With DFT (r2SCAN), we obtain for the (010) surface of VCr2C2 (Cmcm) (ending in half a plane of C over half a plane of C and 2 Cr) a surface energy of 2.78 J/m².

With hybrid DFT (HSE06), we obtain for C on O's site in Ag10Si4O13 (P-1) (site 2i at 0.18 0.12 0.22) a transition level above valence band (+1/0) of 0.37 eV, a transition level below conduction band (+1/0) of 1.26 eV, a transition level above valence band (0/-1) of 1.45 eV and a transition level below conduction band (0/-1) of 0.18 eV.

With hybrid DFT (HSE06), we obtain for interstitial Cu in α-P3N5 (C2/c) a transition level above valence band (+2/+1) of 0.04 eV, a transition level below conduction band (+2/+1) of 5.02 eV, a transition level above valence band (+1/-1) of 3.01 eV and a transition level below conduction band (+1/-1) of 2.05 eV.

With DFT (r2SCAN), we obtain for the (100) surface of Li3RhH6 (Pnma) (ending in Li over LiH2, from the bulk band edges) an ionization potential of 5.69 eV.

With DFT (r2SCAN), we obtain for the (021) surface of ScNiAl2 (Cmcm) (ending in Sc over Al) a work function of 3.90 eV.

With r2SCAN+rVV10, we obtain for the (001) surface of Pb3SI3Br (P21/m) (ending in I over Pb, from the bulk band edges) an ionization potential of 5.77 eV.

With DFT (r2SCAN), we obtain for a self-trapped electron in monoclinic AgMnO4 (P21/c) (remark: no self-trapped carrier was found) a trapping energy of 0.00 eV.

Calculations on a phosphorus vacancy (V_{P}) in monoclinic Sr3ScP3 (P21/c) (site 4e, (x, y, z) = (0.38, 0.08, 0.66), μ limit with the lowest defect E_form) with r2SCAN+rVV10 with HSE06 band edges yield a formation energy with Fermi level in mid gap of 0.73 eV.

With r2SCAN with HSE06 band edges, we obtain for a magnesium substitutional on gallium (Mg_{Ga}) in hexagonal InGaO3 (P63/mmc) a zero phonon line (electron capture at charge 0) of 2.02 eV, a relaxation energy (electron capture at charge 0) of 0.93 eV, a mean phonon energy (electron capture at charge 0) of 56 meV, a lower bound on the Huang Rhys factor (electron capture at charge 0) of 16.5, a classical barrier to nonradiative capture (electron capture at charge 0) of 0.32 eV and an emission peak if radiative (electron capture at charge 0) of 1.09 eV.

Calculations on a hafnium substitutional on aluminum (Hf_{Al}) in α-Al2O3 (R-3c) with r2SCAN with HSE06 band edges yield a unpaired electrons (charge +1) of 0.00, a unpaired electrons (charge 0) of 1, a unpaired electrons (charge -1) of 0.00 and a unpaired electrons (charge -2) of 1.

With hybrid DFT (HSE06), we obtain for a rhombohedral MnHfO3(0001) slab (R-3) (outermost layer Mn, subsurface 3 O, from the bulk band edges) an ionization potential of 5.46 eV.

With DFT (r2SCAN), we obtain for cubic Cu2ZnO4 (Fd-3m) an energy above hull of 0.0 meV/atom, a cohesive energy of 3.88 eV/atom and a density of 6.03 g/cm³.

With r2SCAN with HSE06 band edges, we obtain for Ti vacancy in SrTiO3 (R-3c) (in the growth that favours it most) (remark: further charges may be stable; By its imaginary polar vibration the perfect crystal would distort at 0 K, and these numbers are for the undistorted form) a formation energy with Fermi level in mid gap of 2.93 eV.

With DFT (r2SCAN), we obtain for an orthorhombic MgB7(110) slab (Imma) (outermost layer half a plane of Mg, subsurface 2 B, from the bulk band edges) an ionization potential of 5.19 eV.

With hybrid DFT (HSE06), we obtain for Nd on Cd's site in Cd4Te3Se (Pmm2) (site 1b at 0 0.5 0.04) (remark: 4f levels left out) a transition level above valence band (+1/0) of 1.38 eV and a transition level below conduction band (+1/0) of 0.01 eV.

Calculations on an oxygen antisite on the fluorine site (O_{F}) in orthorhombic Ba2Y(CO3)2F3 (Pbcn) (Wyckoff 8d, x = 0.09, y = 0.15, z = 0.58) with r2SCAN with HSE06 band edges (remark: further charges may be stable) yield an emission width at 300 K (electron capture at charge 0) of 0.72 eV.

Calculations on the (110) surface of Ni5Pt (C2/m) (ending in half a plane of Ni over Ni, Ni and Pt) with DFT (r2SCAN) yield a moment within spheres of topmost atoms (Ni) of 0.99 μB and a moment within spheres of topmost atoms (Pt) of 0.33 μB.

Calculations on Sn on In's site in In7AlP8 (F-43m) (site 4a at 0 0 0, in the growth that favours it most) with r2SCAN+rVV10 with HSE06 band edges yield a formation energy with Fermi level at valence band top (charge +1) of -0.90 eV, a formation energy with Fermi level at valence band top (charge 0) of 0.78 eV and a formation energy with Fermi level at valence band top (charge -1) of 3.03 eV.

Calculations on an aluminum substitutional on magnesium (Al_{Mg}) in diopside (CaMgSi2O6) with hybrid DFT (HSE06) yield a transition level above valence band (+1/-1) of 5.95 eV and a transition level below conduction band (+1/-1) of 1.06 eV.

Calculations on Sb on Sn's site in TiSnO3 (P21/m) with r2SCAN+rVV10 with HSE06 band edges (remark: further charges may be stable) yield a unpaired electrons (charge +1) of 0.00, a unpaired electrons (charge 0) of 1 and a unpaired electrons (charge -3) of 0.00.

With DD-RSH-CAM, we obtain for a nitrogen vacancy (V_{N}) in tetragonal Ba2ZnN2 (I4/mmm) (remark: further charges may be stable) a transition level above valence band (+1/0) of 1.65 eV and a transition level below conduction band (+1/0) of 0.01 eV.

With DFT (r2SCAN), we obtain for a gallium–tungsten defect pair (Ga_{Hf}–W_{Hf}) in monoclinic HfZrO4 (Pc) (ordered alloy structure) (remark: some electrons of Ga_Hf–W_Hf(-4) may be the host's own; a level of Ga_Hf–W_Hf may be missing) a metastable transition level above valence band (-3/-4) of 4.21 eV and a metastable transition level above valence band (-4/-5) of 4.70 eV.

Calculations on a neutral Mn vacancy in Mn2NbSe6 (C2/m) (Mn-rich) with r2SCAN+rVV10 yield a defect formation energy of 3.14 eV.

Calculations on a rhombohedral Sr2CaAg2Al7(01-12) slab (R-3m) (outermost layer AgAl2, subsurface Sr) with DFT (r2SCAN) yield an outer atoms move out from slab middle (Ag) of -0.18 Å and an outer atoms move out from slab middle (Al) of -0.17 Å.

Calculations on interstitial hydrogen (H_{i}) in rhombohedral BaTiO3 (defect formation energy minimized over growth conditions) with r2SCAN with HSE06 band edges (remark: further charges may be stable) yield a formation energy with Fermi level at valence band top (charge +1) of -1.41 eV and a formation energy with Fermi level at valence band top (charge -1) of 6.67 eV.

Calculations on interstitial hydrogen (H_{i}) in tetragonal Cu2InBSe4 (I-4) with r2SCAN with HSE06 band edges yield a transition level above valence band (+1/-1) of 0.66 eV and a transition level below conduction band (+1/-1) of 1.06 eV.

With r2SCAN with HSE06 band edges, we obtain for a lithium substitutional on mercury (Li_{Hg}) in orthorhombic Cu2HgSiSe2S2 (Fmm2) (defect formation energy minimized over growth conditions) a formation energy with Fermi level in mid gap of 0.06 eV.

With hybrid DFT (HSE06), we obtain for an oxygen vacancy (V_{O}) in monoclinic RbLiMoO4 (Cc) a transition level above valence band (+2/0) of 3.18 eV and a transition level below conduction band (+2/0) of 2.96 eV.

With DFT (r2SCAN), we obtain for a cubic YAg2In(100) slab (Fm-3m) (outermost layer half a plane of Ag, subsurface YIn) an outer atoms move out from slab middle (Ag) of -0.20 Å.

With hybrid DFT (HSE06), we obtain for an oxygen–vacancy defect pair (O_{C}–V_{Si}) in 4H-SiC (remark: v_Si can rearrange into a lower defect) a binding energy (positive if they attract) (Fermi level at the valence band's top) of 2.21 eV, a binding energy (positive if they attract) (Fermi level at mid-gap) of 4.06 eV and a binding energy (positive if they attract) (between neutral defects) of 5.64 eV.

With DFT (r2SCAN), we obtain for the (0001) surface of Ta5N6 (P63/mcm) (ending in half a plane of Ta over 3 N) a surface energy of 2.40 J/m².

With DFT (r2SCAN), we obtain for a hexagonal Sr6GaN5(10-12) slab (P63/mcm) (outermost layer Sr, subsurface N) an outer atoms move out from slab middle (Sr) of -0.04 Å.